Computed values

With r2SCAN+rVV10, we obtain for a free-standing ZrO2 slab (parent phase: monoclinic P21/c, orientation: (-111), cation layers: 6) (2 Zr replaced by Dy in the middle of the film, with 1 O vacancy, per 44 Å² cell, no adsorbates) (remark: not checked against measurements) an average effective coordination number of Dy of 6.45, an avg. bond length (Dy) of 2.271 Å, a mean Bader charge q_B of dysprosium of 2.11 e, a smallest dysprosium–dysprosium spacing of 3.57 Å, a distance from the O vacancy to the nearest Dy atom of 1.99 Å and a mean Δ(bond vector) far from dopants of 0.07 Å.